Simulation summary

crystal & system & theory & remark & transition-state energy relative to that on the clean surface, both referenced to the gas phase [eV] \\
\hline
Si$_3$H$_8$(ads) → SiH$_3$SiH$_2$SiH$_2$(ads) + H(ads) on Si-terminated tetragonal MoSi$_2$(112), C$_6$H$_6$-precovered at 1.8 nm⁻² & simulation cell of 1.65 nm² in the surface plane & rev-vdW-DF2 & this method missed its lab check on clean surfaces' barriers; the clean surface's cell may differ in width & 0.30 \\
HCOOH(ad) → COOH(ad) + H(ad) on EtCp/Ir(111) (EtCp precoverage 1.2 × 10¹⁴ cm⁻²) & simulation cell of 1.61 nm² in the surface plane & rev-vdW-DF2 & this method missed its lab check on clean surfaces' barriers; the clean surface's cell may differ in width & 0.03 \\
the reaction CH3CH2OH* → CH3CH2O* + H* on Mo(110) precovered with 4.5 N(CH3)2 per nm² & 1.12 nm² cell & optB88-vdW//rev-vdW-DF2 & the same calculation in rev-vdW-DF2 missed its lab check on clean surfaces' barriers; the layer rearranges into a higher form than its reference, and a lower one may exist; it binds differently on the clean surface & 0.53 \\
the reaction RuF5* → RuF4* + F* on Ru(0001) precovered with 11.8 Si per nm² & 1.02 nm² cell & RPBE//rev-vdW-DF2 & the layer has a lower arrangement that the search missed; an earlier saddle may be higher; a reactant or product has no intact minimum; further bonds break past the saddle; it binds differently on the clean surface & -1.13 \\
fragmentation of surface-bound Si$_3$H$_8$ into SiH$_3$SiH$_2$ and SiH$_3$ adsorbates on Si-terminated NbSi$_2$(10-12) after preadsorption of 16.9 × 10¹⁴ Nb atoms/cm² & simulation cell of 1.53 nm² in the surface plane & RPBE//rev-vdW-DF2 & the surface itself rearranges; the layer rearranges into a lower form than its reference; the layer is metastable; only an estimate, as no saddle converged; a reactant or product has no intact minimum; the clean surface's value is doubtful & -1.31 \\
H$_2$O$_2$* dissociation to 2 OH* on Rh(111) pre-covered with 6.0 Cl atoms/nm² & simulation cell of 1.01 nm² in the surface plane & rev-vdW-DF2 & this method missed its lab check on clean surfaces' barriers; the saddle has no imaginary mode on a rigid slab; the saddle is mainly another motion than the bond's breaking; the clean surface's value is doubtful & 0.03 \\
the reaction Si2Cl6* → 2 SiCl3* on Co/Si-terminated CoSi(100) precovered with 2.6 acac per nm² & 1.56 nm² cell, acac: acetylacetonate & r2SCAN+rVV10//rev-vdW-DF2 & the same calculation in rev-vdW-DF2 missed its lab check on clean surfaces' barriers; a lower path, on which other bonds change too, may exist; the slab's lower magnetic state isn't used; it binds differently on the clean surface; the clean surface's cell may differ in width & 3.38 \\
AlH(CH$_3$)$_2$* → AlH(CH$_3$)* + CH$_3$* on Al-terminated RuAl(100) with 11.2 CO nm⁻² preadsorbed & simulation cell of 1.07 nm² in the surface plane & RPBE//rev-vdW-DF2 & the layer rearranges into a higher form than its reference, and a lower one may exist; the barrier may be too low, as DFT didn't follow the whole path; it binds differently on the clean surface & 3.96 \\
dissociation of adsorbed Si$_3$H$_8$ into adsorbed SiH$_3$SiHSiH$_3$ and H on the Si-terminated C54-TiSi$_2$(111) surface precovered with 4.4 CH$_3$CH(CH$_3$)O/nm² & simulation cell of 1.36 nm² in the surface plane & RPBE//rev-vdW-DF2 & the layer has a lower arrangement that the search missed; the surface itself rearranges; counts from the reactant's rearranged layer; the top may be too high, as its layer is in a higher form than the reactant's; the search may have missed a lower arrangement of the layer; it binds differently on the clean surface; the clean surface's value is doubtful & 3.15 \\
reaction H2* → 2 H* on Si-terminated PtSi(011) (axes b < a < c) precovered with 11.4 F per nm² & simulation cell of 1.58 nm² in the surface plane & rev-vdW-DF2 & this method missed its lab check on clean surfaces' barriers; the layer has a lower arrangement that the search missed; the surface itself rearranges; counts from the reactant's rearranged layer; the search may have missed a lower arrangement of the layer; may include a further rebuilding of the surface; the layer is metastable; the clean surface was searched harder than the layer & 0.96 \\
decomposition of adsorbed TiF$_4$ to adsorbed TiF$_3$ and adsorbed F on aluminum-terminated Al$_3$Ti(110) with 17.1 preadsorbed aluminum atoms per square nanometer & simulation cell of 1.4 nm² in the surface plane & optB88-vdW//rev-vdW-DF2 & the same calculation in rev-vdW-DF2 missed its lab check on clean surfaces' barriers; a structure isn't fully relaxed; DFT didn't follow the whole path; it binds differently on the clean surface & 0.95 \\
reaction Al(C2H5)3* → Al(C2H5)2* + C2H5* on Al-terminated θ-CuAl2(001) precovered with 2.2 Me-amd per nm² & 1.83 nm² cell, Me-amd: N,N'-dimethylacetamidinate & r2SCAN+rVV10//rev-vdW-DF2 & the same calculation in rev-vdW-DF2 missed its lab check on clean surfaces' barriers; the layer has a lower arrangement that the search missed; the barrier may be too high, as the path starts above the reactants' lowest state; the saddle has no imaginary mode on a rigid slab; the layer rearranges into a higher form than its reference, and a lower one may exist; the clean surface's cell may differ in width & 0.37 \\
reaction SiH$_2$Cl$_2$* → SiHCl$_2$* + H* on Ni-terminated δ-Ni$_2$Si(100) (b < a < c) with 22.9 Ni per nm² preadsorbed & simulation cell of 1.05 nm² in the surface plane & optB88-vdW//rev-vdW-DF2 & the same calculation in rev-vdW-DF2 missed its lab check on clean surfaces' barriers; the saddle is mainly another motion than the bond's breaking; it binds differently on the clean surface & 0.69 \\
Al(CH$_3$)$_2$Cl* → Al(CH$_3$)Cl* + CH$_3$* on the (110) face of NiAl, Al/Ni-terminated, with 7.5 CH$_3$ nm⁻² preadsorbed & simulation cell of 0.94 nm² in the surface plane & optB88-vdW//rev-vdW-DF2 & the same calculation in rev-vdW-DF2 missed its lab check on clean surfaces' barriers; the layer has a lower arrangement that the search missed; the barrier may be far too high, as the path may not begin at the reactant's lowest pose; the saddle has no imaginary mode on a rigid slab; the layer rearranges into a higher form than its reference, and a lower one may exist; it binds differently on the clean surface & 1.46 \\
SiH$_3$N(CH$_3$)$_2$* → SiH$_2$N(CH$_3$)$_2$* + H* on Br-precovered, Si-terminated TaSi$_2$(10-12) (7.9 Br/nm²) & simulation cell of 1.53 nm² in the surface plane & r2SCAN+rVV10//rev-vdW-DF2 & the same calculation in rev-vdW-DF2 missed its lab check on clean surfaces' barriers; the layer has a lower arrangement that the search missed; the surface itself rearranges; the layer rearranges into a higher form than its reference, and a lower one may exist; may include a further rebuilding of the surface; it binds differently on the clean surface & 2.66 \\
the reaction Co(CO)3(NO)* → Co(CO)3* + NO* on Si-terminated CoSi2(111) precovered with 5.4 CH3 per nm² & 1.12 nm² cell & RPBE//rev-vdW-DF2 & the surface itself rearranges; the clean surface's value is doubtful; it binds differently on the clean surface & 0.11 \\
Co(CO)$_3$(NO)(ads) → Co(CO)$_3$(ads) + NO(ads) on CoAl(110) (Al/Co termination, Al precoverage 14.3 nm⁻²) & simulation cell of 0.91 nm² in the surface plane & r2SCAN+rVV10//rev-vdW-DF2 & the same calculation in rev-vdW-DF2 missed its lab check on clean surfaces' barriers; the surface itself rearranges; only an estimate, as no saddle converged; the slab's lower magnetic state isn't used; the clean surface's value is doubtful & 0.38 \\
SiH$_2$I$_2$* → SiH$_2$I* + I* on Cl-precovered, Si-terminated Mo$_3$Si(110) (8.9 Cl/nm²) & simulation cell of 1.35 nm² in the surface plane & rev-vdW-DF2 & this method missed its lab check on clean surfaces' barriers; the layer rearranges into a higher form than its reference, and a lower one may exist; it binds differently on the clean surface & 4.25 \\
the reaction HI* → H* + I* on Ni/Si-terminated NiSi(111) precovered with 6.0 I per nm² & 1.16 nm² cell & rev-vdW-DF2 & this method missed its lab check on clean surfaces' barriers; the clean surface was searched harder than the layer; the clean surface's value is doubtful & 0.77 \\
the reaction AlCl3* → AlCl2* + Cl* on Al/Sc-terminated Al3Sc(111) precovered with 2.5 acac per nm² & 2.03 nm² cell, acac: acetylacetonate & rev-vdW-DF2 & this method missed its lab check on clean surfaces' barriers; the barrier may be too high, as the path starts above the reactants' lowest state; the clean surface's cell may differ in width & 0.40 \\
AlH(CH$_3$)$_2$* → AlH(CH$_3$)* + CH$_3$* on the (110) face of RhAl, Al/Rh-terminated, with 7.9 CH$_3$ nm⁻² preadsorbed & simulation cell of 1.01 nm² in the surface plane & r2SCAN+rVV10//rev-vdW-DF2 & the same calculation in rev-vdW-DF2 missed its lab check on clean surfaces' barriers; the surface itself rearranges; the layer rearranges into a higher form than its reference, and a lower one may exist; it binds differently on the clean surface; the clean surface's value is doubtful & 2.93 \\
Ni(CH$_2$CHCH$_2$)$_2$* → Ni(CH$_2$CHCH$_2$)(CH$_2$CCH$_2$)* + H* on Cl-precovered, Si-terminated NiSi$_2$(111) (7.8 Cl/nm²) & simulation cell of 1.15 nm² in the surface plane & rev-vdW-DF2 & this method missed its lab check on clean surfaces' barriers; the surface itself rearranges; the layer rearranges into a higher form than its reference, and a lower one may exist; it binds differently on the clean surface & 3.37 \\